First-principles data

HSE12 predicts that triclinic ZnScGaSe3Te (space group P1) has a calculated smallest direct gap of 3.078 eV.